formula, system, theory, Te Hirshfeld charge [e], net Hirshfeld charge on the Me ligand [e], Hirshfeld charge of the Ph ligand [e], Hirshfeld spin on Te, integrated Hirshfeld spin density on the methyl group, Hirshfeld α−β population summed over the C6H5 ligand
gaseous TeMePh⁺, "doublet, cation of: methyl(phenyl)tellurium", ωB97X-D3(BJ), 0.59, 0.13, 0.28, 0.72, 0.04, 0.24